DFT results

Calculations on Sr substituting for La in Cu3 La3 Sb4 (I-43d) (1 out of 12) with rev-vdW-DF2 yield a calculated max. energy gap near EF of 0.234 eV and a calculated occupied-unoccupied gap of 0.000 eV. With evGW@r²SCAN, we obtain for a neutral Se interstitial in Br2 Se2 Zr1 (C2/m) (cell size N_atoms = 30) a calculated max. energy gap near EF of 2.393 eV and a calculated occupied-unoccupied gap of 2.393 eV.